According to HSE06, V_{Ag}⁰ (site 1 of 4) in Ag2Al (Cm) (36-atom simulation cell) has a mean density of states in a window of roughly ±0.4 eV centred on EF of 0.240 states/eV per atom.
According to HSE06, Pd_{Zn}⁰ in Sr2PdZn (R3m) (28-atom supercell, elemental reference states) (remark: doubtful: it includes the strain energy of another functional's geometry) has a formation energy E_f of -0.6 eV.
According to HSE06, a neutral H interstitial in ScPbIO6 (P312) (27-atom cell) has a theoretical energy gap between occupied and unoccupied states of 1.460 eV, a total spin magnetic moment of the cell of 1 Bohr magnetons and a largest atomic spin magnetic moment of 0.200 Bohr magnetons.
At the PET-OMat-S (machine-learned potential) level, Co3NiCu4 (Fmm2) shows a formation energy of 0.1 eV per atom.
According to MS-B86bl, LaNi2SnP (P4/nmm) has a mean density of states in a window of roughly ±0.2 eV centred on EF of 0.607 states/eV per atom.
At the ωB97X level, V_{Rb}⁰ in RbCrI3 (P-1) (30-atom simulation cell) shows a total spin magnetic moment of the cell of 23 Bohr magnetons and a largest atomic spin magnetic moment of 3.666 Bohr magnetons.
According to HSE06, Fe3Ge(3 1 1) (Pm-3m) (slab thickness = 5.4 Å) has a net spin moment of 2.1 Bohr magnetons per atom.
According to PBEsol, Hf5In(10-10) (P-62m) (slab thickness = 4.7 Å) has a vacuum work function of 3.5 eV.
At the BLYP level, Mg2SnGe2O8 (C2/m) (remark: doubtful: it includes the strain energy of another functional's geometry) shows an alloy formation enthalpy from the C2/m parent compounds Mg2Ge3O8 and Mg2Sn3O8 of 26.92 meV per atom.
At the r2SCAN level, ordered Al2Te1.5S1.5 (Cm) shows a theoretical band-gap energy of 2.8 eV.
At the r2SCAN+rVV10 level, Ru_{Co}⁰ in ZrRuCo2B (P4/mmm) (30-atom simulation cell) shows a mean density of states in a window of roughly ±0.4 eV centred on EF of 0.331 states/eV per atom, a near-EF spin polarization of -41.73 %, a total spin magnetic moment of the cell of 6.964 Bohr magnetons and a largest atomic spin magnetic moment of 0.906 Bohr magnetons.
According to r2SCAN, Pt2Pd5 (C2/m) has a minimum nearest-neighbour distance of 2.745 Å.
At the HSE06 level, Zr2TiAl3(10-10) (P6_3/mmc) (slab thickness = 14.0 Å) shows a vacuum work function of 3.9 eV.
At the PBEsol level, Ag_{Zn} in SrZnGa (P6_3/mmc) (substituted fraction x = 1/8) shows a mean dopant–neighbour distance over the 3 closest atoms of 2.674 Å and a per-atom volume change ΔV/V0 of 1.112 %.
According to PBEsol, PdAu2Sn4(0 1 0) (C2/m) (slab thickness = 6.3 Å) has a mean density of states in a window of roughly ±0.2 eV centred on EF of 0.473 states/eV per atom.
At the r2SCAN level, B_{i}⁰ in Ca2IrCuN (P4/mmm) (30-atom simulation cell) shows a mean density of states in a window of roughly ±0.4 eV centred on EF of 0.312 states/eV per atom.
According to r2SCAN+SOC, Sr substituting for Ca in CaCu2O3 (Pmmn) (1 in 8) (remark: doubtful: it includes the strain energy of another functional's geometry) has a substitutional energy of 0.3 eV.
At the vdW-DF-cx level, Ti3NbSi2 (Fmm2) (remark: doubtful: it includes the strain energy of another functional's geometry) shows an alloy formation enthalpy from the I4/mcm parent compounds Ti2Si and Nb2Si of -22.00 meV per atom.
At the rVV10 level, Sc4ZnN3 (P63/mmc) shows a mean density of states in a window of roughly ±0.4 eV centred on EF of 0.409 states/eV per atom.
At the r2SCAN level, Pt4PdZn5 (P4/mmm) shows a mean atomic volume of 14 Å³/atom.
At the PET-OMat-S (machine-learned potential) level, V_{Zn}⁰ in ZnBiInS4 (Imma) (28-atom supercell, elemental reference states) shows a formation energy E_f of 2.7 eV.
According to r2SCAN, Mg substituting for Ca in CaScS2 (R-3m) (1 in 7) has a unit-cell parameter a of 3.786 Å, a lattice constant c of 19.00 Å, a mean dopant–neighbour distance over the 6 closest atoms of 2.667 Å and a per-atom volume change ΔV/V0 of -1.526 %.
According to PET-OMat-S (machine-learned potential), the (100) surface of Y2InSn2 (P4/mbm) (11.6 Å film) has a surface energy σ of 0.7 J/m².
According to GAM, a neutral Co vacancy in Co2PtNi (P4/mmm) (32-atom cell, from the pure elements) (remark: doubtful: it includes the strain energy of another functional's geometry) has a formation energy E_f of 1.9 eV.
At the optB88-vdW level, the (110) surface of Hf4MoPd (P4/mmm) (11.7 Å film) shows a mean density of states in a window of roughly ±0.2 eV centred on EF of 1.197 states/eV per atom.
According to PET-OMat-S (machine-learned potential), CoMoP2(11-20) (P6_3/mmc) (slab thickness = 8.2 Å) has a surface energy σ of 1.9 J/m².
According to PET-OMat-S (machine-learned potential), Al_{Ga} in MnRuCoGa (F-43m) (substituted fraction x = 1/8) has a substitutional energy of -0.6 eV.
At the r2SCAN level, Ga_{Si} in Ca3Pt4Si2 (C2/m) (substituted fraction x = 1/6) shows a mean density of states in a window of roughly ±0.4 eV centred on EF of 0.452 states/eV per atom.
According to HSEsol, MnCoPtGa(1 1 0) (F-43m) (slab thickness = 4.2 Å) has a theoretical band-gap energy of 0.0 eV.
At the TM level, Cd_{In} in ordered In0.25Al0.75P (R3m) (substituted fraction x = 1/4) (remark: doubtful: the moment doesn't fit the electron count, so bands are partly filled on this k-mesh) shows a total spin magnetic moment of the cell of 0.557 Bohr magnetons and a largest atomic spin magnetic moment of 0.073 Bohr magnetons.
According to vdW-DF3-opt2, Na2PbGeCl6 (R3) has a theoretical band-gap energy of 3.0 eV.
According to PET-OMAD-S (machine-learned potential), V_{Ge}⁰ (site 2 of 3) in Sr2Rh3PdGe4 (P-4m2) (30-atom supercell, elemental reference states) has a formation energy E_f of 1.8 eV.